DFT results

Au_Ga in β-gallium oxide (C2/m) (charge +1, spin 1/2, on the Ga site with 6 O at a mean 2.00 Å, about C1 symmetry, nucleus: Au with 6 O at 1.99 to 2.25 Å, part of the defect and with the most spin) was studied in HSE (remark: transition-metal guests' couplings missed their lab check; the orbital term is left out, and may be large), where its ¹⁹⁷Au hyperfine A-tensor eigenvalue closest to zero equals -38.9 MHz, its ¹⁹⁷Au principal hyperfine coupling constant of intermediate magnitude equals -90.2 MHz, its ¹⁹⁷Au principal hyperfine coupling constant of largest magnitude equals -95.5 MHz and its ¹⁹⁷Au isotropic hyperfine coupling from core spin polarization equals -72.8 MHz.